With optB88-vdW//r2SCAN+rVV10, we obtain for the reaction [C5H7O2]* + Ru(EtCp)2 → EtCp* + [C5H7O2]Ru(EtCp)* (Ru(EtCp)2 = bis(ethylcyclopentadienyl)ruthenium) at a full inhibitor layer of acetylacetone (enol) (bound by Hacac → C5H7O2* + ½ H2; 3.3 per nm²) on clean (110) facet of Mo (1.54 nm² cell) (remark: not checked against measurements; from a constrained structure, not a true saddle) an apparent barrier (transition state vs. separated reactants) of 4.56 eV and an E_TS − E_IS, with the adsorbed state as initial state (IS) of 5.38 eV.
With r2SCAN+rVV10, we obtain for the reaction [C4H6O2]H* + RuO4 → [C4H6O2]ORuO2(OH)* at a full inhibitor layer of butanoic acid (bound by nPrCOOH + OH* → C4H7O2* + H2O; 3.4 per nm²) on a-SiO2 (4.1 OH/nm²) (1.45 nm² cell) (remark: not checked against measurements; one patch of a glass that a learned potential made; the slab has a lower form) an apparent barrier (transition state vs. separated reactants) of 0.56 eV, an E_TS − E_IS, with the adsorbed state as initial state (IS) of 1.13 eV and an adsorbed-product state energy with respect to the isolated reactants of -1.43 eV.
With r2SCAN+rVV10, we obtain for the reaction [C2H5O]* + HfCl4 → Cl* + [C2H5O]HfCl3 at a full inhibitor layer of ethanol (bound by EtOH + OH* → C2H5O* + H2O; 5.4 per nm²), less one molecule per cell, on amorphous Al2O3 with 7.2 OH per nm² (1.11 nm² cell) (remark: not checked against measurements; from a constrained structure, not a true saddle; one patch of a glass that a learned potential made; the products lie above the transition state; the slab has a lower form) an apparent barrier (transition state vs. separated reactants) of -0.44 eV.
With optB88-vdW//r2SCAN+rVV10, we obtain for the reaction C5HF6O2* + H2O → Hhfac + OH* at a full inhibitor layer of hexafluoroacetylacetone (enol) (bound by Hhfac → C5HO2F6* + ½ H2; 2.7 per nm²) on clean (111) facet of Cu (1.48 nm² cell) (remark: r2SCAN+rVV10 missed its lab check on layers' densities and losses) an apparent barrier (transition state vs. separated reactants) of 0.54 eV, an adsorbed-product state energy with respect to the isolated reactants of 0.50 eV, a net reaction energy with reactants and products at infinite separation of 0.80 eV and a product desorption energy of 0.30 eV.